Simulation summary

HSE06 gives tetragonal Sr2PtH4 in I4/mmm a theoretical energy gap of 1.40 eV.

rev-vdW-DF2 gives monoclinic RuO4 in C2/c (-1% equibiaxial strain in (100)) a strain energy of 0.591 meV per atom and an average of the two in-plane principal stresses (tension taken as positive) of -0.275 GPa.

SevenNet-0 (machine-learned potential) gives cubic Cr2CoGe in F-43m a ΔH_f of -0.12 eV per atom.

HSE06 gives trigonal NaLiSc2S4 in P3m1 a theoretical E_g^dir of 3.449 eV and an orientationally averaged effective hole mass (harmonic average) of 0.516 mₑ.

PET-MAD-S 1.6+D3(BJ) (machine-learned potential) gives triclinic C11H24Cl6Tl2Te2 in P-1 a ΔH_f of -0.28 eV per atom.

PBEsol gives tetragonal Sc2S2Te in I4/mmm (remark: doubtful: the gap is so narrow that the bands may be inverted) a conduction-band effective mass of 0.24 mₑ.

MS1 predicts that SnGe2 in P6222 has an atomic volume of 21.1 Å^3/atom.

PET-OMat-S (machine-learned potential) gives monoclinic CrTa4NbC6 in P2/m a frequency of the lowest Γ-point optical mode (negative values denote imaginary frequencies) of -49.00 cm⁻¹.

r2SCAN gives trigonal Pb5HgSeTe5 in P3m1 an atomic volume of 33.3 Å^3/atom.

PBEsol gives tetragonal BaYAlO4 in I4mm a compression modulus of 123 GPa.

PBEsol gives orthorhombic Mg4Ce2PtCu in Amm2 (under +2.25% shear between [100] and [010]) an electronic density of states near the Fermi level (within about 0.2 eV) of 2.603 states/eV per atom, a spin polarization near the Fermi level of 70.82 %, a largest local spin magnetic moment μ_spin of 0.741 μB, a strain energy of 1.916 meV per atom and a shearing stress of 1.260 GPa.

PBEsol gives trigonal TiCuAgF8 in P3m1 (at 12 gigapascals) (remark: doubtful) a total magnetic moment per atom of 0.01 μB/atom.

PET-OMAD-S (machine-learned potential) predicts that tetragonal Ta4Ti3W in P4/mmm has a ΔH_f of 0.04 eV per atom.

HSE06 predicts that monoclinic Ag3CrF7 in Cm has a total magnetic moment per atom of 0.18 μB/atom.

HSE06 predicts that hexagonal BaZrAs2 in P63/mmc (+1% biaxial strain in (10-10), no Poisson relaxation) has an electronic density of states near the Fermi level (within about 0.2 eV) of 0.099 states/eV per atom.

SevenNet-l3i5 (machine-learned potential) gives tetragonal Ag2AlBO4 in I-4 a G_VRH of 40.84 GPa, a Young's modulus E in the Hill approximation of 112.1 GPa, an elastic constant C11 of 215.6 GPa, an elastic constant C12 of 105.7 GPa, an elastic constant C13 of 127.2 GPa and an elastic constant C33 of 174.6 GPa.

mBEEF gives monoclinic AuAl in P21/m (+1.5% axial strain in the [001] direction) a theoretical energy gap of 0.00 eV. Measurements on unstrained AuAl (monoclinic B31, P21/m) find a band gap of 0 eV (metallic, no gap).

LDA gives FeI4 in I-42m a theoretical energy gap of 0.00 eV.

vdW-DF2 gives V3Hf2Ta3C8 in P2/m an electronic density of states near the Fermi level (within about 0.4 eV) of 0.411 states/eV per atom.

PBEsol predicts that tetragonal Lu2CuO4 in I4/mmm has an atomic volume of 11.6 Å^3/atom.

HSE06 predicts that tetragonal Mn4CoPtNi4 in P4/m (+3% biaxial strain in (001), no Poisson relaxation) (remark: not the ground state) has a theoretical energy gap of 0.00 eV.

HSE06 predicts that orthorhombic Zn2GaSn in Pmma has a theoretical energy gap of 0.00 eV.

r2SCAN predicts that rhombohedral ZrTi6Sn4 in R-3m (+2% equibiaxial strain in (0001)) has an atomic volume of 19.9 Å^3/atom.

r2SCAN gives hexagonal HfTi7S8 in P-6m2 a unit-cell parameter a of 6.575 Å, a c of 6.486 Å, a D_calc of 5.266 g cm⁻³ and a mean NN distance of 2.485 Å.

PBEsol+U+SOC predicts that RbPrS2 in R-3m (+1.5% biaxial strain in the (0001) plane) has a largest local spin magnetic moment μ_spin of 1.868 μB and a largest magnitude of the atomic orbital moment μ_L of 1.179 μB.

MS-PBEl gives monoclinic Ca2RuNbO6 in C2/m a theoretical energy gap of 0.00 eV.

HISS+SOC gives tetragonal SrTaNO2 in P4mm an atomic volume of 13.2 Å^3/atom.

PET-OMAD-S (machine-learned potential) gives hexagonal Au2Ge3 in P63/mmc a compression modulus of 96 GPa.

SCAN gives monoclinic PbO2 in C2/m an electronic density of states near the Fermi level (within about 0.2 eV) of 0.119 states/eV per atom.

r2SCAN+D3(BJ) gives triclinic C6H12N2PdS4 in P-1 an orientationally averaged effective hole mass (harmonic average) of 2.494 mₑ.

r2SCAN predicts that tetragonal Cr4Ga in I4/m has a theoretical energy gap of 0.00 eV.

rev-vdW-DF2 predicts that rhombohedral SbGaSeTe2 in R3m (at 1 gigapascals) has an atomic volume of 27.3 Å^3/atom.